First-principles data

O vacancy that has trapped two H in amorphous In–Ga oxide of composition In:Ga = 1:2, site mean; HISS (remark: a learned potential made the glass; not checked against measurements); H incorporation energy per atom in the vacancy, referenced to H2 gas, charge 0 when empty and 0 when filled, Fermi level at the CBM (negative is favorable): 0.00 eV; H incorporation energy per atom in the vacancy, referenced to H2 gas, charge +2 when empty and 0 when filled, Fermi level at the CBM (negative is favorable): -0.40 eV
an O vacancy holding two H in amorphous In-Ga-Zn oxide (In:Ga:Zn = 2:1:2), mean over sites; HSE06 (relaxed in HSE06) (remark: a learned potential made the glass; not checked against measurements); H incorporation energy per atom in the vacancy, referenced to H2 gas, charge 0 when empty and 0 when filled, Fermi level at the CBM (negative is favorable): 0.17 eV; H incorporation energy per atom in the vacancy, referenced to H2 gas, charge +2 when empty and 0 when filled, Fermi level at the CBM (negative is favorable): 0.17 eV
single H substituting for one O in amorphous In–Zn oxide of composition In:Zn = 5:1, site-averaged (4 sites), 3 In around each site; HSE06 (remark: a learned potential made the glass; not checked against measurements); H incorporation energy per atom in the vacancy, referenced to H2 gas, charge 0 when empty and +1 when filled, Fermi level at the CBM (negative is favorable): -0.59 eV
one H trapped in an O vacancy in amorphous In2O3, site-averaged (5 sites), 3 In around each site; HSE06 (remark: a learned potential made the glass; not checked against measurements); H incorporation energy per atom in the vacancy, referenced to H2 gas, charge 0 when empty and +1 when filled, Fermi level at the CBM (negative is favorable): -0.74 eV
single H substituting for one O in amorphous In–Zn oxide of composition In:Zn = 1:1, site mean; r2SCAN (remark: a learned potential made the glass; not checked against measurements); H incorporation energy per atom in the vacancy, referenced to H2 gas, charge 0 when empty and +1 when filled, Fermi level at the CBM (negative is favorable): -0.80 eV; H incorporation energy per atom in the vacancy, referenced to H2 gas, charge +2 when empty and +1 when filled, Fermi level at the CBM (negative is favorable): -0.15 eV
V_O(2H) in amorphous InGaZnO4 obtained with a 3 K/ps quench, site mean; HSE06 (relaxed in HSE06) (remark: a learned potential made the glass; not checked against measurements); H incorporation energy per atom in the vacancy, referenced to H2 gas, charge 0 when empty and 0 when filled, Fermi level at the CBM (negative is favorable): 0.21 eV; H incorporation energy per atom in the vacancy, referenced to H2 gas, charge +2 when empty and 0 when filled, Fermi level at the CBM (negative is favorable): 0.15 eV
single H substituting for one O in amorphous In–Zn oxide of composition In:Zn = 1:3, site mean; DD-PBE0 (remark: a learned potential made the glass; not checked against measurements); H incorporation energy per atom in the vacancy, referenced to H2 gas, charge 0 when empty and +1 when filled, Fermi level at the CBM (negative is favorable): -0.33 eV; H incorporation energy per atom in the vacancy, referenced to H2 gas, charge +2 when empty and +1 when filled, Fermi level at the CBM (negative is favorable): -0.65 eV
single hydrogen atom at an oxygen vacancy site in amorphous In-Ga-Zn oxide, cation ratio In:Ga:Zn = 1:1:2, average of 3 sites, each surrounded by 2 In + 2 Zn; HSE06 (remark: a learned potential made the glass; not checked against measurements); H incorporation energy per atom in the vacancy, referenced to H2 gas, charge 0 when empty and +1 when filled, Fermi level at the CBM (negative is favorable): -0.03 eV; H incorporation energy per atom in the vacancy, referenced to H2 gas, charge +2 when empty and +1 when filled, Fermi level at the CBM (negative is favorable): -1.05 eV
O vacancy occupied by two H in amorphous In-Ga-Zn oxide with In:Ga:Zn = 1:2:1, site mean; HSE06 (relaxed in HSE06) (remark: a learned potential made the glass; not checked against measurements); H incorporation energy per atom in the vacancy, referenced to H2 gas, charge 0 when empty and 0 when filled, Fermi level at the CBM (negative is favorable): 0.14 eV; H incorporation energy per atom in the vacancy, referenced to H2 gas, charge +2 when empty and 0 when filled, Fermi level at the CBM (negative is favorable): -0.14 eV
O vacancy that has trapped two H in amorphous In–Ga oxide of composition In:Ga = 3:1, site mean; HSE06 (remark: a learned potential made the glass; not checked against measurements); H incorporation energy per atom in the vacancy, referenced to H2 gas, charge 0 when empty and 0 when filled, Fermi level at the CBM (negative is favorable): 0.18 eV; H incorporation energy per atom in the vacancy, referenced to H2 gas, charge +2 when empty and 0 when filled, Fermi level at the CBM (negative is favorable): 0.58 eV
single hydrogen atom at an oxygen vacancy site in amorphous In-Ga-Zn oxide, cation ratio In:Ga:Zn = 3:1:2, site mean; HSE06 (remark: a learned potential made the glass; not checked against measurements); H incorporation energy per atom in the vacancy, referenced to H2 gas, charge 0 when empty and +1 when filled, Fermi level at the CBM (negative is favorable): -0.57 eV; H incorporation energy per atom in the vacancy, referenced to H2 gas, charge +2 when empty and +1 when filled, Fermi level at the CBM (negative is favorable): -0.15 eV
V_O+2H complex in a-Ga2O3, site mean; HSE06 (remark: a learned potential made the glass; not checked against measurements); H incorporation energy per atom in the vacancy, referenced to H2 gas, charge 0 when empty and 0 when filled, Fermi level at the CBM (negative is favorable): 0.27 eV; H incorporation energy per atom in the vacancy, referenced to H2 gas, charge +2 when empty and 0 when filled, Fermi level at the CBM (negative is favorable): -0.70 eV
single H substituting for one O in amorphous Ga–Zn oxide of composition Ga:Zn = 2:1, site-averaged (8 sites), 3 Ga around each site; HSE06 (remark: a learned potential made the glass; not checked against measurements); H incorporation energy per atom in the vacancy, referenced to H2 gas, charge 0 when empty and +1 when filled, Fermi level at the CBM (negative is favorable): 0.29 eV; H incorporation energy per atom in the vacancy, referenced to H2 gas, charge +2 when empty and +1 when filled, Fermi level at the CBM (negative is favorable): -0.91 eV
an O vacancy holding one H in amorphous In-Ga-Zn oxide (In:Ga:Zn = 1:3:2), mean over sites; HISS (remark: a learned potential made the glass; not checked against measurements); H incorporation energy per atom in the vacancy, referenced to H2 gas, charge 0 when empty and +1 when filled, Fermi level at the CBM (negative is favorable): 0.27 eV; H incorporation energy per atom in the vacancy, referenced to H2 gas, charge +2 when empty and +1 when filled, Fermi level at the CBM (negative is favorable): -1.24 eV
an O vacancy holding two H in amorphous In-Ga-Zn oxide (In:Ga:Zn = 2:3:1), mean over sites; DD-PBE0 (remark: a learned potential made the glass; not checked against measurements); H incorporation energy per atom in the vacancy, referenced to H2 gas, charge 0 when empty and 0 when filled, Fermi level at the CBM (negative is favorable): 0.24 eV; H incorporation energy per atom in the vacancy, referenced to H2 gas, charge +2 when empty and 0 when filled, Fermi level at the CBM (negative is favorable): -0.36 eV
O vacancy occupied by two H in amorphous In-Ga-Zn oxide with In:Ga:Zn = 2:1:1, site mean; r2SCAN (remark: a learned potential made the glass; not checked against measurements); H incorporation energy per atom in the vacancy, referenced to H2 gas, charge 0 when empty and 0 when filled, Fermi level at the CBM (negative is favorable): 0.21 eV; H incorporation energy per atom in the vacancy, referenced to H2 gas, charge +2 when empty and 0 when filled, Fermi level at the CBM (negative is favorable): 0.36 eV
single hydrogen atom at an oxygen vacancy site in amorphous In-Ga-Zn oxide, cation ratio In:Ga:Zn = 3:1:1, site mean; DD-PBE0 (remark: a learned potential made the glass; not checked against measurements); H incorporation energy per atom in the vacancy, referenced to H2 gas, charge 0 when empty and +1 when filled, Fermi level at the CBM (negative is favorable): -0.36 eV; H incorporation energy per atom in the vacancy, referenced to H2 gas, charge +2 when empty and +1 when filled, Fermi level at the CBM (negative is favorable): -0.47 eV
single hydrogen atom at an oxygen vacancy site in amorphous In-Ga-Zn oxide, cation ratio In:Ga:Zn = 1:4:1, site-averaged (5 sites), 3 Ga around each site; HSE06 (remark: a learned potential made the glass; not checked against measurements); H incorporation energy per atom in the vacancy, referenced to H2 gas, charge 0 when empty and +1 when filled, Fermi level at the CBM (negative is favorable): -0.15 eV; H incorporation energy per atom in the vacancy, referenced to H2 gas, charge +2 when empty and +1 when filled, Fermi level at the CBM (negative is favorable): -1.15 eV
an O vacancy holding one H in amorphous In-Ga-Zn oxide (In:Ga:Zn = 2:1:3), mean over sites; r2SCAN (remark: a learned potential made the glass; not checked against measurements); H incorporation energy per atom in the vacancy, referenced to H2 gas, charge 0 when empty and +1 when filled, Fermi level at the CBM (negative is favorable): -0.71 eV; H incorporation energy per atom in the vacancy, referenced to H2 gas, charge +2 when empty and +1 when filled, Fermi level at the CBM (negative is favorable): -0.24 eV
an O vacancy holding one H in amorphous In-Ga-Zn oxide (In:Ga:Zn = 10:1:1), mean over 4 sites with 3 In around the site; HSE06 (remark: a learned potential made the glass; not checked against measurements); H incorporation energy per atom in the vacancy, referenced to H2 gas, charge +2 when empty and +1 when filled, Fermi level at the CBM (negative is favorable): -0.14 eV
O vacancy occupied by two H in amorphous In-Ga-Zn oxide with In:Ga:Zn = 1:3:6, site mean; r2SCAN (remark: a learned potential made the glass; not checked against measurements); H incorporation energy per atom in the vacancy, referenced to H2 gas, charge 0 when empty and 0 when filled, Fermi level at the CBM (negative is favorable): 0.03 eV; H incorporation energy per atom in the vacancy, referenced to H2 gas, charge +2 when empty and 0 when filled, Fermi level at the CBM (negative is favorable): 0.04 eV
single H substituting for one O in amorphous In–Ga oxide of composition In:Ga = 1:5, site mean; r2SCAN (remark: a learned potential made the glass; not checked against measurements); H incorporation energy per atom in the vacancy, referenced to H2 gas, charge 0 when empty and +1 when filled, Fermi level at the CBM (negative is favorable): -0.29 eV; H incorporation energy per atom in the vacancy, referenced to H2 gas, charge +2 when empty and +1 when filled, Fermi level at the CBM (negative is favorable): -0.74 eV
O vacancy that has trapped two H in amorphous In–Ga oxide of composition In:Ga = 1:1, site mean; DD-PBE0 (remark: a learned potential made the glass; not checked against measurements); H incorporation energy per atom in the vacancy, referenced to H2 gas, charge 0 when empty and 0 when filled, Fermi level at the CBM (negative is favorable): 0.04 eV; H incorporation energy per atom in the vacancy, referenced to H2 gas, charge +2 when empty and 0 when filled, Fermi level at the CBM (negative is favorable): -0.39 eV
an O vacancy holding one H in amorphous In-Ga-Zn oxide (In:Ga:Zn = 3:2:1), mean over sites; DD-PBE0 (remark: a learned potential made the glass; not checked against measurements); H incorporation energy per atom in the vacancy, referenced to H2 gas, charge 0 when empty and +1 when filled, Fermi level at the CBM (negative is favorable): -0.13 eV; H incorporation energy per atom in the vacancy, referenced to H2 gas, charge +2 when empty and +1 when filled, Fermi level at the CBM (negative is favorable): -0.64 eV